First-principles data

Calculations on MgO (space group Fm-3m) (in shear on (110) along [001], other stresses relaxed) with PBEsol yield a true shear stress (at 1.4% shear strain) of 2.04 GPa, a true shear stress (at 3.5% shear strain) of 5.11 GPa, a true shear stress (at 7% shear strain) of 10.2 GPa, a true shear stress (at 10.5% shear strain) of 15.2 GPa, a true shear stress (at 14% shear strain) of 20.2 GPa and a true shear stress (at 17.5% shear strain) of 25.1 GPa.

Calculations on α-quartz SiO2(0001) with 9.7 geminal silanols per nm² with r2SCAN+rVV10 (remark: a thin slab's edges, which may be those of its other face) yield a valence band maximum relative to the vacuum level of -8.37 eV and a conduction band minimum relative to the vacuum level of -1.91 eV.